RPBE at r2SCAN's lattice predicts that Be on Si's site in α-quartz SiO2 (P3221) (charge -2, C2 symmetry) has a mean distance from Be to 4 O neighbours (for the defect's Be) of 1.638 Å. r²SCAN predicts that an interstitial H atom in monoclinic ordered Hf$_{0.5}$Zr$_{0.5}$O$_2$ (Pc, no. 7) (total magnetization (μB): 0 for q = +1, 1 for q = 0) (remark: one charge is never the lowest (negative U)) has a mass-weighted displacement ΔQ between the charge states (+1/0) of 1.94 amu^½ Å and a largest displacement of an atom between the charge states (+1/0) of 0.43 Å. r2SCAN+rVV10 predicts that H2 adsorbed on a full inhibitor layer of 3-hexyne (bound by hexyne → C6H9* + ½ H2; 3.3 per nm²) on bare molybdenum(110) (simulation cell cross-section 1.54 nm²) (remark: this method missed its lab check on layers' densities and losses; the reference surface relaxed to a lower form) has a molecular adsorption energy (negative if bound) of -0.17 eV. HSE06 ΔSCF on r2SCAN+rVV10 geometries gives a C atom (bonded to H and 2 C; one of 3 alike) of intact adsorbed pyridine on bare a-InGaZnO$_4$ (adsorbate coverage of 0.86 per nm²) (remark: its lab check passed, but had no case like this; one small patch, and a learned potential made the glass) a core-level C 1s binding energy (from the vacuum level of the adsorbate-free surface, calibrated to one measured line) of 291.56 eV. r2SCAN ΔSCF on r2SCAN+rVV10 geometries gives a surface Ti atom (bonded to 5 N, and to Xe of the adsorbate; 0.1 Å below the adsorbate-free surface's top heavy atom) beside reacted XeF2 (split into Xe (on Ti) and 2 × F (on Ti)) on bare TiN(100) surface (adsorbate coverage of 0.86 per nm²) (remark: its lab check passed, but had no case like this; its calibration, in a metal, may not carry over; other products may be lower) a core-level Ti 2p3/2 binding energy (from the Fermi level, calibrated to one measured line) of 454.81 eV. RPBE-D3//r2SCAN+rVV10 predicts that atomic H adsorbed on β-Si3N4(0001) with 6.0 NH2 and 6.0 NH per nm² (coverage 0.67 per nm²) (remark: not checked against measurements; a self-trapped state could be lower) has an adsorption energy (negative if bound) of -0.20 eV and an adsorption energy (against half a free H2 molecule) of 2.09 eV. PBEsol ΔSCF on r2SCAN+rVV10 geometries gives a surface Cl atom (bonded to 2 Ga; 0.3 Å below the surface's top heavy atom; one of 3 alike) of GaN(0001), with three Cl for every four top Ga atoms (remark: its lab check passed, but had no case like this; the slab has an unscreened polarization field) a core-level Cl 2p3/2 binding energy (from the vacuum level, calibrated to one measured line) of 204.86 eV. rev-vdW-DF2 gives the formation of BH* and hfac* from BHOC(CF$_3$)(CHC(CF$_3$)(O))* on the (211) facet of Rh (hfac: hexafluoroacetylacetonate) (remark: not checked against measurements) a reaction energy (each species adsorbed separately) of 0.03 eV. r2SCAN+rVV10 gives a free-standing (001) film of 8 cation layers cut from monoclinic (P21/c) ZrO2 (in-plane lattice relaxed, with areas as cut, bare) (remark: not checked against measurements) a surface energy (mean of both faces) of 1.68 J/m², an energy relative to the bulk monoclinic (P21/c) phase of 350.9 meV per cation and a magnitude of the difference between its faces' vacuum levels of 0.00 eV. scalar-relativistic MP2 predicts that an isolated neutral Ga–Sb atom pair (state: lowest found, energy reference: free atoms) (remark: not checked against measurements) has an interaction energy (1.4 Å apart) of 26.95 eV, an interaction energy (1.5 Å apart) of 17.02 eV, an interaction energy (1.6 Å apart) of 10.47 eV, an interaction energy (1.8 Å apart) of 3.247 eV, an interaction energy (2 Å apart) of 0.225 eV and an interaction energy (2.2 Å apart) of -0.845 eV. PBE0-D3(BJ)//ωB97X-D3(BJ) gives the gas-phase dissociation Mo(CO)5(PH3) → Mo(CO)5 + PH3 (remark: not checked against measurements) a bond dissociation energy at 0 K of 1.48 eV. a collision-limit estimate on r2SCAN-D4//PBE0-D3(BJ) gives the gas-phase reaction GeH3(iBu) → GeH3 + iBu (remark: not checked against measurements) a log10 of an upper bound on the high-pressure rate constant in s⁻¹ (200 °C) of -12.7, a log10 of an upper bound on the high-pressure rate constant in s⁻¹ (300 °C) of -7.2 and a log10 of an upper bound on the high-pressure rate constant in s⁻¹ (400 °C) of -3.3. r2SCAN-D4//ωB97X-D3(BJ) predicts that the O-transfer channel of the gas-phase MoCl$_4$ + N$_2$O reaction leading to MoOCl$_4$ + N$_2$ (remark: the same calculation in ωB97M-V missed its lab check on activation energies; spin-contaminated) has an activation enthalpy at 298 K (from separated reactants, singlet path) of 93.3 kJ/mol. rev-vdW-DF2 with spin-orbit coupling gives 4-layer MoS$_2$ with AbA BcB CaC BcB stacking (atomic planes listed from the bottom, A/B/C for anions and a/b/c for cations) (remark: not checked against measurements) a valence band maximum relative to the vacuum above (at Γ) of -5.517 eV, a share of the valence band maximum on layer 1 from the bottom of 6 %, a share of the valence band maximum on layer 2 from the bottom of 34 %, a share of the valence band maximum on layer 3 from the bottom of 48 %, a share of the valence band maximum on layer 4 from the bottom of 12 % and a conduction band minimum relative to the vacuum above (at 0.56 of the way from Γ to K) of -4.566 eV. ωB97M-V//ωB97X-D3(BJ) gives the gas-phase dissociation CuCp(thf)⁻ (in loosely held pieces) → CuCp⁻ + THF (thf: tetrahydrofuran) (remark: not checked against measurements; a structure keeps a stray imaginary mode; the ion is at best metastable; a dipole-bound anion wouldn't show in this basis) a dissociation energy at 0 K of 0.26 eV. rev-vdW-DF2 gives solid Ga(C13H35N3Si3)Cl (C13H35N3Si3 has SMILES C[Si](C)(C)[N-]CCN(CC[N-][Si](C)(C)C)[Si](C)(C)C) (molecular crystal, P21/c symmetry, primitive-cell Z = 4, hypothetical structure with the Al analogue as template) a mean Ga-Cl bond length of 2.228 Å, a mean Ga-N bond length of 1.953 Å, a shortest intermolecular Cl-H contact of 2.71 Å, a shortest intermolecular H-H contact of 2.15 Å and a shortest intermolecular Si-H contact of 3.17 Å. rev-vdW-DF2 predicts that an individual platinum atom on a bare (0001)-oriented alpha-Al$_2$O$_3$ substrate (no reaction with the surface) (remark: the same calculation in r2SCAN+rVV10 missed its lab check; the program warned about an electronic state) has a binding energy against the free atom (positive if bound) of 2.43 eV. ωB97M-V/SMD//B3LYP-D4 with 12 explicit outer waters predicts that aqueous-phase [Ag(CN)$_2$]− (linear, singlet, ligand bound by 2 C; ligand, in any protonation state: cyanide) has a total intrinsic atomic orbital charge on the outer waters of -0.19 e. LDA on r2SCAN+rVV10 geometries gives La on the Hf sublattice paired with a missing O atom at the 180° ferroelectric domain wall on (110) in polar orthorhombic (Pca2₁) HfO$_2$ (with the tetragonal pattern reversed and the polar layers in register, charge +1, defect at (0, 0, 0) and (0.25, -0.25, 0.25) of the non-polar parent's cell, 3-fold O site, one defect per 73 Å² of wall) (remark: not checked against measurements; the wall slides freely from some places; uncorrected for its images' field, which can attract the wall) a binding energy to the wall (positive if they attract) of 1.048 eV. ωB97M-V/C-PCM//B3LYP-D4 gives the wet-etch step in which aqueous OH⁻ breaks the Ge-S bond of the GeS$_2$ cluster model GeH$_2$(OH)-SGeH$_3$ (3 extra explicit H2O, [etchant] = 1 M, associative pathway) (remark: this method missed its lab check) a Gibbs energy of the reactant complex relative to the separated reactants (25 °C) of 0.6 kJ/mol, a Gibbs energy of the first transition state relative to the separated reactants (Ge-O forms and H transfer, 25 °C) of 29.3 kJ/mol, a Gibbs energy of the intermediate relative to the separated reactants (adduct, 25 °C) of -7.0 kJ/mol and a Gibbs energy of the product complex relative to the separated reactants (25 °C) of -22.3 kJ/mol. r2SCAN-D4//PBE0-D3(BJ) predicts that the gas-phase reaction MoO2(NEt2)2 → MoO2(NEt2) + NEt2 (remark: not checked against measurements) has a bond dissociation enthalpy at 298 K of 315.6 kJ/mol. r2SCAN+rVV10//rev-vdW-DF2 predicts that cyclo-C(CC)CCHCHCH adsorbed on the Al/Co-terminated CoAl(110) surface (remark: the same calculation in rev-vdW-DF2 missed its lab check; the slab's lower magnetic state isn't used) has a formation energy (against CH4(g) and H2(g)) of 9.54 eV. LAK on r2SCAN geometries predicts that an O atom (bonded to 2 Ga and 1 Zn; 3.53 Å from the defect) at an O vacancy (charge 0; the missing O was bonded to 2 Ga and 1 Zn; nearest metals Ga at 1.5 Å, Ga at 1.8 Å, Ga at 3.2 Å, Zn at 3.3 Å and Zn at 3.4 Å) in amorphous 1:1:2 indium-gallium-zinc oxide (remark: such values missed their lab check; a learned potential made the glass; includes a lasting rearrangement of the glass) has a quadrupole coupling C_Q of ¹⁷O of 6.17 MHz. r2SCAN+rVV10 predicts that AlN (wurtzite), Y content 16.7% of cation sites ((0001) film, in-plane biaxial strain +1%, a single quasi-random Al$_{40}$Y$_8$N$_{48}$ configuration) has a volume per cation site of 23.11 Å³, a c/a ratio of 1.546, a mean internal parameter u of 0.3906 and a mean in-plane stress (positive if tensile) of 3.5 GPa.